Computed values

Compound  Symmetry  Case  Theory  Remark  Result
CaNi2  P6_3/mmc  (10-10) surface, 4.3 Å thick  HSE03  -  N(E) within ~0.2 eV of EF 0.318 states/eV per atom; near-EF spin polarization -9.10 %; maximum local spin moment 0.914 μB
NiAu4  I4/m  (110) surface, 8.9 Å thick  DFT (r2SCAN)  -  N(E) within ~0.2 eV of EF 0.540 states/eV per atom
SrCoNi2  R-3m  -  DFT (r2SCAN)  -  N(E) within ~0.2 eV of EF 0.882 states/eV per atom; mean Fermi velocity ⟨vF⟩ 3.380 10⁵ m/s; near-EF spin polarization -59.44 %; maximum local spin moment 1.906 μB
SrNiAl2  R3m  (11-20) surface, 8.4 Å thick  hybrid DFT (HSE06)  doubtful  N(E) within ~0.2 eV of EF 0.401 states/eV per atom
Rh2NiAl4  R-3m  -  r2SCAN+rVV10  -  N(E) within ~0.2 eV of EF 0.268 states/eV per atom
AgCuSn  I4/mmm  -  BEEF-vdW  -  N(E) within ~0.2 eV of EF 0.318 states/eV per atom
HfNb2Ge  Cmcm  (001) surface, 6.1 Å thick  hybrid DFT (HSE06)  -  N(E) within ~0.2 eV of EF 0.792 states/eV per atom
HfZrGe2  Pmc2_1  (010) surface, 10.7 Å thick  rev-vdW-DF2  -  N(E) within ~0.2 eV of EF 0.741 states/eV per atom
full-Heusler TiRu2Si  -  (110) surface, 6.3 Å thick  r2SCAN+SOC  -  N(E) within ~0.2 eV of EF 0.572 states/eV per atom
TaRuRhGe  -  (100) slab, t ≈ 8 Å, outermost Rh atoms replaced with Co  vdW-DF-C09  -  N(E) within ~0.2 eV of EF 0.577 states/eV per atom
NbWMo2  Immm  (100) surface, 9.5 Å thick  optB88-vdW  -  N(E) within ~0.2 eV of EF 0.998 states/eV per atom
TaMoSe4  Pm  ultrathin sheet, 1 layer thick  rVV10  -  N(E) within ~0.2 eV of EF 0.626 states/eV per atom
NiAl5  P4/mmm  (110) surface, 3.9 Å thick  hybrid DFT (HSE06)  doubtful  N(E) within ~0.2 eV of EF 0.325 states/eV per atom
FeRhNi2  I4/mmm  (100) surface, 8.9 Å film  DFT (PBEsol)  -  N(E) within ~0.2 eV of EF 1.080 states/eV per atom; near-EF spin polarization -29.33 %; maximum local spin moment 3.140 μB
palladium monoselenide  R3m  -  DFT-LDA  -  N(E) within ~0.2 eV of EF 0.479 states/eV per atom
MnRhNiAl  F-43m  (110) surface, 4.1 Å film  DFT (PBEsol)  -  N(E) within ~0.2 eV of EF 0.527 states/eV per atom; near-EF spin polarization 8.27 %; maximum local spin moment 3.700 μB